[r2SCAN+U] MnPdO4 (No. 14): V/N = 10 Å³/atom